Computed values

Q: What does HSE06 ΔSCF on r2SCAN+rVV10 geometries give for a surface O atom (bonded to 2 Hf, and to Hf of the adsorbate; 0.1 Å below the adsorbate-free surface's top heavy atom) beside intact adsorbed HfCp(NMe2)3 on fluorinated monoclinic HfO2(001), with 7.6 bridging F per nm² (coverage 0.95 per nm²) (remark: its lab check passed, but had no case like this; one of several forms of this termination; the surface is metastable, as it has a lower form)?
A: The core-level O 1s binding energy (from the vacuum level of the adsorbate-free surface, calibrated to one measured line) is 536.07 eV and the core-level O 1s binding-energy shift (relative to the substrate's own line) is -0.41 eV.